Computed values

[HSE06] SnFr2I4(100) slab (I4/mmm), d_slab = 9.2 Å: calculated lowest direct band-gap energy E_dir = 1.794 eV
[HSE06] CdFrP(101) slab (P4/nmm), d_slab = 8.0 Å: calculated band gap Eg = 0.7 eV
[HSE06] Cu7Ag3 (P4/mmm): mean density of states in a window of roughly ±0.2 eV centred on EF = 0.250 states/eV per atom
[r2SCAN] Al3Cu2Sr4(010) slab (C2/m), d_slab = 4.0 Å: mean density of states in a window of roughly ±0.2 eV centred on EF = 0.778 states/eV per atom
[HISS] CdMgS2(010) slab (Pmc21), d_slab = 14.1 Å: calculated band gap Eg = 3.8 eV
[r2SCAN] CuSrNaF6 (P312), neutral Ar interstitial (Ar_i), supercell size: 27 atoms, reference: pure elements: formation energy = 1.2 eV
[HSE06] BaSr (P63/mmc), K substituting for Ba, 1 in 18: substitutional energy = 0.3 eV
[r2SCAN] BaPbF6 (R-3m), O substituting for F, 2.08% O: total spin moment ms of the cell = 1 μ_B, largest single-site spin moment (m_max) = 0.904 μ_B
[HSE06] TlPrTe2 (R-3m): mean density of states in a window of roughly ±0.2 eV centred on EF = 0.794 states/eV per atom, spin polarisation of the electronic states near the Fermi level = 92.45 %, largest single-site spin moment (m_max) = 2.192 μ_B
[HSE06] LaSb (lanthanum antimonide), slab model of the (110) surface, approximately 15 Å thick, with Y on the outermost La sites (remark: doubtful): workfunction = 3.9 eV
[MACE-MPA-0 (machine-learned potential)] FeZrScGe2 (C2/m): volume per atom = 17 A^3/atom
[PBEsol] Sn3ScMg2, slab model of the (100) surface, ~9 Å slab cut parallel to {110} of the tetragonal parent structure, with Cd occupying the outermost Mg sites (remark: doubtful): mean density of states in a window of roughly ±0.2 eV centred on EF = 0.620 states/eV per atom